Task: estimate the ωB97X-D3(BJ) result for the gas-phase protolysis Rh(MeCp)(chd) + N2H4 → Rh(NH2NH)(chd) + MeCpH (MeCpH: 1-methylcyclopentadiene, chd: 1,3-cyclohexadiene).
Answer: Rh-C distance (reacting bond in the first reactant) 2.20 Å, Rh-C Mayer bond order (reacting bond in the first reactant) 1.85, Hirshfeld charge on the Rh in the first reactant 0.33 e, H-N distance (reacting bond in the second reactant) 1.02 Å and H-N Mayer bond order (reacting bond in the second reactant) 0.99